DFT results

Q: What does r²SCAN give for the (100) NbFe₄Ru surface [F4̄3m, No. 216] (half a layer of Ru termination above 2 Fe)?
A: The site-projected magnetic moment of the outermost Ru atoms is 1.14 μ_B, the site-projected magnetic moment of the outermost Fe atoms is 3.05 μ_B and the site-projected magnetic moment of the outermost Nb atoms is 0.72 μ_B.

Task: estimate the r²SCAN result for the (001) surface of Sr3Cu2O5 [Immm] (ending in O over Sr).
Answer: site-projected magnetic moment of the outermost Cu atoms 0.45 μ_B

Q: What does r²SCAN give for the (111) surface of Ru2FeSn [Fm-3m] (ending in half a plane of Fe over Ru)?
A: The site-projected magnetic moment of the outermost Fe atoms is 3.30 μ_B and the site-projected magnetic moment of the outermost Ru atoms is 1.00 μ_B.

Task: estimate the r2SCAN+U+rVV10 result for the (100) Mn(OH)Cl surface [Pnma, No. 62] (Cl (out of OHCl) termination above Mn, OH (out of OHCl), OHCl, Mn, Mn, OHCl and OHCl).
Answer: site-projected magnetic moment of the outermost Mn atoms 4.21 μ_B

Q: What does r²SCAN give for the (111) B2 FeCo surface (half a layer of Fe termination above Co)?
A: The site-projected magnetic moment of the outermost Fe atoms is 3.18 μ_B and the site-projected magnetic moment of the outermost Co atoms is 1.96 μ_B.

Q: What does r²SCAN give for the (001) surface of ErCoSi [Pnma] (ending in Er over Si) (remark: 4f moments left out)?
A: The site-projected magnetic moment of the outermost Co atoms is 0.12 μ_B.

Q: What does r²SCAN give for the (101) surface of Rb2RuO4 [Pnma] (ending in half a plane of O over half a plane of O and RuO2)?
A: The site-projected magnetic moment of the outermost Ru atoms is 0.79 μ_B.

Q: What does r2SCAN+U give for the (001) surface of NiVO3 [P-1] (ending in Ni over 3 O)?
A: The site-projected magnetic moment of the outermost Ni atoms is 1.53 μ_B and the site-projected magnetic moment of the outermost V atoms is 0.72 μ_B.

Q: What does r2SCAN+U+rVV10 give for the (001) MnMo₂F₁₂ surface [P1̄, No. 2] (F termination above F and F)?
A: The site-projected magnetic moment of the outermost Mo atoms is 0.50 μ_B and the site-projected magnetic moment of the outermost Mn atoms is 4.22 μ_B.

Q: What does r2SCAN+U give for the (111̄) Sr₃NiScO₆ surface [C2/c, No. 15] (2 Sr termination above O)?
A: The site-projected magnetic moment of the outermost Ni atoms is 1.01 μ_B.

Q: What does r²SCAN give for the (001) surface of Gd2WO6 [P212121] (ending in O over O, O and W)?
A: The site-projected magnetic moment of the outermost Gd atoms is 6.75 μ_B.

Task: estimate the r²SCAN result for the (101) ThCr2Si2-type BaCo₂As₂ surface (As termination above Co).
Answer: site-projected magnetic moment of the outermost Co atoms 1.55 μ_B

Task: estimate the r²SCAN result for the (001) surface of ZrFe4P2 [P42/mnm] (ending in ZrFe4P2 over ZrFe4P2).
Answer: site-projected magnetic moment of the outermost Fe atoms 2.77 μ_B

Task: estimate the r2SCAN+U+rVV10 result for the (010) surface of Tl2MnF5·H2O [Cmcm] (ending in O over 2 H, 2 F, 2 Tl and Mn2F6).
Answer: site-projected magnetic moment of the outermost Mn atoms 3.24 μ_B

Q: What does r2SCAN+rVV10 give for the (101̄) Au₃F₈ surface [P2₁/c, No. 14] (F termination above AuF₂)?
A: The site-projected magnetic moment of the outermost Au atoms is 0.00 μ_B.

Q: What does r²SCAN give for the (100) surface of Fe4Pt [I4/m] (ending in Fe over Fe and Pt)?
A: The site-projected magnetic moment of the outermost Fe atoms is 3.13 μ_B and the site-projected magnetic moment of the outermost Pt atoms is 0.45 μ_B.